DFT results

We ran transition-state theory on r2SCAN+rVV10 on the reaction GeH4(g) + Cl* → H* + GeH3Cl(g) (exchange with a surface group; the two bonds swap partners) at a surface Si atom on biaxially strained Cl-covered Si(001)-(2×1), ε = +1.5% (A = 2.44 nm² per surface cell) (remark: not checked against measurements) and found that its base-10 logarithm of the per-site rate (s⁻¹, per free site) of barrier crossing from the gas at 1 Torr and 400 °C is -8.4, its base-10 logarithm of the per-site rate (s⁻¹, per free site) of barrier crossing from the gas at 1 Torr and 600 °C is -5.7, its base-10 logarithm of the per-site rate (s⁻¹, per free site) of barrier crossing from the gas at 1 Torr and 800 °C is -3.9 and its base-10 logarithm of the per-site rate (s⁻¹, per free site) of barrier crossing from the gas at 1 Torr and 1000 °C is -2.7.